DFT results

With r²SCAN, we obtain for a (001) surface slab of CTa (t ≈ 11 Å, outermost Ta atoms replaced with V) a density of states within about 0.2 eV of the Fermi energy of 0.435 states/eV per atom.